As measured, LiI (Fm-3m) has an electron affinity of 1.4 eV. At the PBE+D3(BJ) level, the hexagonal LiI(10-10) surface (4.0 Å film) shows an electron affinity (EA) of 1.80 eV.
At the DFT (PBE) level, the NaBiSeTe(11-20) surface (R3m, #160) (4.4 Å film) shows an electron affinity (EA) of 3.12 eV.
According to HSE06@PBE, a (100) slab of RbGaF<sub>4</sub> (about 7 Å thick (on the ordered crystal's own axes), with Br for the outermost F) has an electron affinity (EA) of 2.33 eV.
At the HSE06@PBE level, the ordered Sn<sub>0.5</sub>Ge<sub>0.5</sub>O<sub>2</sub>(010) surface (Cmmm, #65) (6.6 Å film) shows an electron affinity (EA) of 6.39 eV.
According to RPBE, the ordered Hg<sub>0.2</sub>Mg<sub>0.8</sub>Te(100) surface (I-4, #82) (10.2 Å film) has an electron affinity (EA) of 3.89 eV.
According to LAK, iodine at the sulfur position (next to 1 Pt and 2 Zr) in a sheet of ZrPtS<sub>2</sub>Se<sub>2</sub> (25% I) (remark: doubtful) has an electron affinity (EA) of 5.19 eV.
When BN (cubic, F-43m) is measured, the electron affinity is -0.3 eV. According to r2SCAN+rVV10, a two-dimensional crystal of BN (P-6m2, #187) (3 layers) has an electron affinity (EA) of 1.05 eV.
According to DFT-LDA, the (0001) surface of beta-Ge3N4 (P63/m) (6.1 Å film) has an electron affinity (EA) of 5.23 eV.
According to RPBE, the Al<sub>3</sub>Ga<sub>3</sub>As<sub>4</sub>Sb<sub>2</sub>(010) surface (Cm, #8) (18.8 Å film) has an electron affinity (EA) of 3.95 eV.
At the PBE+D3(BJ) level, the Ga<sub>2</sub>Al<sub>2</sub>C<sub>3</sub>(11-20) surface (R-3m, #166) (8.4 Å film) shows an electron affinity (EA) of 3.93 eV.
As measured, GaSe (phase not stated) has an electron affinity of 3.35 eV. At the DFT-LDA level, a two-dimensional crystal of delta-GaSe (3 layers) shows an electron affinity (EA) of 4.24 eV.
Experiment gives Si3N4 (amorphous) an electron affinity of 2.1 eV. At the r2SCAN meta-GGA level, the beta-Si<sub>3</sub>N<sub>4</sub>(0001) surface (P6<sub>3</sub>/m, #176) (7.3 Å film) shows an electron affinity (EA) of 3.72 eV.
According to vdW-DF-cx, a two-dimensional crystal of HfSSe (P3m1, #156) (2 layers) (remark: doubtful) has an electron affinity (EA) of 4.97 eV.
According to PBE+D3(BJ), the (11-20) surface of Ga3Al2As5 (R3m) (8.1 Å film) has an electron affinity (EA) of 3.87 eV.
According to DFT (PBE), a (100) slab of ordered Hf<sub>0.5</sub>Ti<sub>0.5</sub>O<sub>2</sub> (about 12 Å thick (on the ordered crystal's own axes), with Te for the outermost O) has an electron affinity (EA) of 4.60 eV.
At the AM05 level, a (0001) slab of Al<sub>2</sub>O<sub>3</sub> (about 9 Å thick) shows an electron affinity (EA) of 1.63 eV.
According to DFT (PBEsol), the Sn<sub>2</sub>GeSeTe<sub>2</sub>(11-20) surface (P3m1, #156) (4.3 Å film) has an electron affinity (EA) of 3.90 eV.
At the r2SCAN meta-GGA level, the (11-20) surface of CdHgSSe (R3m) (4.2 Å film) shows an electron affinity (EA) of 4.02 eV.
According to HSE06 hybrid DFT, arsenic at the selenium position in a sheet of SnSSe (8.33% As) (remark: doubtful: the k-mesh, or the interpolation on it, may be too coarse) has an electron affinity (EA) of 5.91 eV.
At the PBE+D3(BJ) level, the ordered Ga<sub>0.5</sub>Al<sub>0.5</sub>N(010) surface (Pmc2<sub>1</sub>, #26) (16.3 Å film) shows an electron affinity (EA) of 3.44 eV.
According to r2SCAN meta-GGA, the ordered TiPtGe<sub>0.5</sub>Si<sub>0.5</sub>(11-20) surface (R3m, #160) (8.3 Å film) has an electron affinity (EA) of 4.15 eV.
At the DFT (PBE) level, the (010) surface of In2GaSb3 (Imm2) (20.7 Å film) shows an electron affinity (EA) of 4.34 eV.
As measured, AlN (P63mc) has an electron affinity of 1.9 eV. According to r2SCAN meta-GGA, the w-AlN(10-10) surface (16.2 Å film) has an electron affinity (EA) of 2.55 eV.
According to DFT (PBEsol), the (100) surface of argutite (GeO<sub>2</sub>) (8.9 Å film) has an electron affinity (EA) of 6.18 eV.